Simulation summary

At the r2SCAN+D3(BJ) level, Hf3S2Se3Te in P3m1 (-1.6% biaxial strain in the (0001) plane) shows an average DOS within approximately ±0.2 eV of the Fermi level of 0.168 states/eV per atom, a strain energy of 5.952 meV/atom and a mean in-plane stress (negative in compression) of -2.257 GPa.
At the r2SCAN+rVV10 level, Ca3GaO in Pm-3m (+0.8% biaxial strain in the (001) plane) shows an average DOS within approximately ±0.2 eV of the Fermi level of 0.652 states/eV per atom.